compound, case, method, "shortest interfacial H-Co bond, adsorbate H to substrate Co [Å]", largest Δd(C-H) on adsorption [Å], largest Δd(Ta-N) on adsorption [Å], largest Δd(C-N) on adsorption [Å]
Ta(NMe2)5 adsorbed on bare Co(0001), "adsorbed without dissociation, 0.68/nm²", r2SCAN+rVV10, 2.05, 0.033, 0.020, -0.018